Simulation summary

crystal & case & theory & remark & result \\
\hline
free-standing ($\bar{1}$11) slab of monoclinic (P21/c) ZrO$_{2}$ with 5 cation layers & O → 2 Cl substitution, 1 per 44 Å² on each side & r2SCAN+rVV10 & not checked against measurements & mean d(M–Cl_2c) at the surface 2.67 angstrom; mean net Bader charge of surface Cl coordinated to 2 metal atoms -0.69 e; mean d(M–O_3c) at the surface 2.12 angstrom; mean net Bader charge of surface O coordinated to 3 metal atoms -1.31 e; mean d(M–O_4c) at the surface 2.19 angstrom; mean net Bader charge of surface O coordinated to 4 metal atoms -1.34 e \\
a free-standing (10-10) film of 6 cation layers cut from wurtzite (P63mc) ZnO & 2×1 cell, with 2 HCl taken up on each face per 34 Å² cell & r2SCAN+rVV10 & not checked against measurements & mean d(M–Cl_2c) at the surface 2.41 angstrom; mean net Bader charge of surface Cl coordinated to 2 metal atoms -0.64 e; mean d(M–O_4c) at the surface 2.00 angstrom; mean net Bader charge of surface O coordinated to 4 metal atoms -1.26 e; mean bond distance from surface OH to its 3 neighbouring cations 2.04 angstrom; mean net Bader charge of OH bridging 3 cations at the surface -0.65 e \\